Computed values

Crystal, Space group, Method, "Single-axis rms displacement u_rms (In, 298 K) [Å]", "Single-axis rms displacement u_rms (Re, 298 K) [Å]", "Single-axis rms displacement u_rms (O, 298 K) [Å]"
rhombohedral In6ReO12, "R-3, rhombohedral", r2SCAN, 0.080, 0.058, 0.094